formula & space group & system & functional & remark & result & experiment \\
\hline
In$_4$AsP$_3$ & #215 & Sn$_{\mathrm{P}}$, an ordered alloy & r2SCAN+rVV10 with HSE06 band edges & this method missed its lab check & ε(+/0) − E$_v$ 0.23 eV; E$_c$ − ε(+/0) 0.92 eV; ε(0/-) − E$_v$ 0.52 eV; E$_c$ − ε(0/-) 0.63 eV & - \\
θ-Al2O3 & C2/m & F on O's site next to interstitial H, in its lowest form at each charge & DD-r2SCAN & the pair may not be bound; not checked against measurements & ε(2+/0) − E$_v$ 4.81 eV; pressure derivative of the (+2/0) level position above the valence-band maximum 4 meV/GPa; pressure coefficient of the energy separation from the (+2/0) level up to the CBM 41 meV/GPa & - \\
zinc-blende GeSi & F-43m & Cu on Si's site & r2SCAN with HSE06 band edges & may be too deep; less sure for a partly filled d or f shell; a charge may not be stable; this method missed its lab check & ε(-/2-) − E$_v$ 1.02 eV; E$_c$ − ε(-/2-) 0.07 eV & - \\
substitutional N on the S site of freestanding single-layer Janus WSSe (2H phase) & - & - & r2SCAN+rVV10 + SOC & such values missed their lab check & ε(+/0) − E$_v$ -0.31 eV; E$_c$ − ε(+/0) 1.89 eV; position of the +1/0 defect transition level relative to E$_{vac}$ -5.74 eV; ε(0/-) − E$_v$ 0.65 eV; E$_c$ − ε(0/-) 0.93 eV; position of the 0/-1 defect transition level relative to E$_{vac}$ -4.78 eV & - \\
HfO2 & Pca21 & W on Hf's site & HSE06 & spin-orbit coupling matters here, and is left out; less sure for a partly filled d or f shell; the host's gap may be too narrow & ε(2+/+) − E$_v$ 2.98 eV; E$_c$ − ε(2+/+) 3.10 eV; ε(+/0) − E$_v$ 3.44 eV; E$_c$ − ε(+/0) 2.63 eV; ε(0/-) − E$_v$ 4.83 eV; E$_c$ − ε(0/-) 1.24 eV & - \\
W interstitial within a freestanding 2H-WTe$_2$ monolayer & - & - & dielectric-dependent range-separated hybrid r2SCAN & the defect holds the carrier little better than the perfect sheet does; such values missed their lab check & ε(-/2-) − E$_v$ 2.11 eV; E$_c$ − ε(-/2-) -0.21 eV; position of the -1/-2 defect transition level relative to E$_{vac}$ -3.09 eV & - \\
4H-silicon carbide & - & (V$_{\mathrm{C}}$ + V$_{\mathrm{C}}$) complex, on the quasi-cubic site of C and the quasi-cubic site of C, net spin 1 μB at charge +1 and 0 μB at charge 0 & HISS & this method missed its lab check & ε(+/0) − E$_v$ 2.02 eV; E$_c$ − ε(+/0) 1.66 eV & - \\
zincblende zinc telluride & - & W$_{\mathrm{i}}$ & DD-RSH-CAM & a lower state may be missing; spin-orbit coupling matters here, and is left out; less sure for a partly filled d or f shell; this method missed its lab check & ε(0/2-) − E$_v$ 2.45 eV; E$_c$ − ε(0/2-) 0.36 eV & - \\
ZrO2 & Pca21 & Ni on Zr's site & r2SCAN with HSE06 band edges & less sure for a partly filled d or f shell; an unsure finite-size correction; the host's gap may be too narrow; this method missed its lab check & ε(2-/4-) − E$_v$ 4.87 eV; E$_c$ − ε(2-/4-) 0.63 eV & - \\
an adatom of Sc on free-standing monolayer 2H-WSe2 & - & - & r2SCAN+rVV10 + SOC & such values missed their lab check & ε(2+/+) − E$_v$ -0.34 eV; E$_c$ − ε(2+/+) 1.75 eV; position of the +2/+1 defect transition level relative to E$_{vac}$ -5.43 eV & - \\
CuAu-ordered GaAlAs$_2$ & #115 & Ge$_{\mathrm{As}}$, an ordered alloy & HSE06 & may be too deep; not checked against measurements & ε(0/-) − E$_v$ 0.26 eV; E$_c$ − ε(0/-) 1.58 eV & - \\
Pt vacancy in freestanding monolayer 1T-PtSe$_2$ & - & - & r2SCAN+rVV10 + SOC & depends on the cell's size; such values missed their lab check & ε(+/0) − E$_v$ 0.02 eV; E$_c$ − ε(+/0) 1.37 eV; position of the +1/0 defect transition level relative to E$_{vac}$ -5.73 eV & - \\
cubic aluminum arsenide & - & As$_{\mathrm{Al}}$, in its lowest form at each charge & HSE06 & not checked against measurements & ε(+/0) − E$_v$ 1.11 eV; pressure derivative of the (+1/0) level position above the valence-band maximum 21 meV/GPa; pressure coefficient of the energy separation from the (+1/0) level up to the CBM -43 meV/GPa & - \\
Zr on W's site in free-standing monolayer 2H-WS2 & - & - & rev-vdW-DF2 & such values missed their lab check & ε(0/-) − E$_v$ 0.62 eV; E$_c$ − ε(0/-) 1.24 eV; position of the 0/-1 defect transition level relative to E$_{vac}$ -5.31 eV; ε(-/2-) − E$_v$ 1.67 eV; E$_c$ − ε(-/2-) 0.20 eV; position of the -1/-2 defect transition level relative to E$_{vac}$ -4.26 eV & - \\
diamond cubic Si & Fd-3m & interstitial Y, net spin 2 μB at charge +1 and 3 μB at charge 0 & r²SCAN & the spin is unsure; this method missed its lab check & ε(+/0) − E$_v$ 0.61 eV; E$_c$ − ε(+/0) 0.16 eV & - \\
beta-Ga2O3 & C2/m & Ag on Ga's site, on the Ga site with 6 O neighbours at a mean 2.00 Å, net spin 0 μB at charge +2 and 1 μB at charge +1 & HISS & this method missed its lab check & ε(2+/+) − E$_v$ 0.65 eV; E$_c$ − ε(2+/+) 4.74 eV & - \\
an extra Pb atom in amorphous Si3N4 & - & mean over cells' lowest sites & r2SCAN+rVV10 on r2SCAN geometries & not checked against measurements; a learned potential made the glass; the guest binds to a flaw of the glass in some cells & ε(2+/0) − E$_v$ 1.22 eV & - \\
additional Mo atom dissolved in a-SiC:H (42% H) & - & mean over cells' lowest sites & r²SCAN & not checked against measurements; the glass is a bond-switching model & ε(+/0) − E$_v$ 0.79 eV & - \\
O-for-Se substitution in suspended single-layer GeSe with puckered (phosphorene-like) structure & - & - & r2SCAN+rVV10 + SOC & one charge is never the lowest in HSE06 (negative U); an unsure charge correction; such values missed their lab check & ε(-/2-) − E$_v$ 1.57 eV; E$_c$ − ε(-/2-) 0.00 eV; position of the -1/-2 defect transition level relative to E$_{vac}$ -3.40 eV & - \\
cubic dysprosium oxide & - & W$_{\mathrm{i}}$ & HSE06 & a lower state may be missing; spin-orbit coupling matters here, and is left out; less sure for a partly filled d or f shell; an unsure finite-size correction; the host's gap may be too narrow; this method missed its lab check & ε(6+/5+) − E$_v$ 1.48 eV; E$_c$ − ε(6+/5+) 4.00 eV & - \\
P_Se in free-standing monolayer 1T-HfSe$_2$ & - & - & r2SCAN+rVV10 & depends on the cell's size; one charge is never the lowest in HSE06 (negative U); such values missed their lab check & ε(+/0) − E$_v$ -0.38 eV; E$_c$ − ε(+/0) 1.33 eV; position of the +1/0 defect transition level relative to E$_{vac}$ -6.28 eV & - \\
diamond-cubic germanium & - & Mn$_{\mathrm{Ge}}$, in its lowest form at each charge & HSE06 & - & ε(0/-) − E$_v$ 0.16 eV; pressure derivative of the (0/-1) level position above the valence-band maximum 6 meV/GPa; pressure coefficient of the energy separation from the (0/-1) level up to the CBM 44 meV/GPa & Ge (Fd-3m): defect level above the valence band 0.16 eV (for Mn, deep acceptor) \\
disilicon dinitride oxide & #36 & Ag$_{\mathrm{i}}$ & G0W0 from r2SCAN + r2SCAN relaxation energies & a lower state may be missing; less sure for a partly filled d or f shell; the carriers may be the host's own; the host's gap may be too narrow; not converged with the cell's size; not checked against measurements & ε(+/-) − E$_v$ 5.50 eV & - \\
wurtzite BeO & P63mc & Hf on Be's site & G0W0 from r2SCAN + r2SCAN relaxation energies & spin-orbit coupling matters here, and is left out; less sure for a partly filled d or f shell; an unsure finite-size correction; the host's gap may be too narrow; not converged with the cell's size; not checked against measurements & ε(2+/+) − E$_v$ 6.57 eV; ε(-/3-) − E$_v$ 9.32 eV; ε(3-/4-) − E$_v$ 9.62 eV & - \\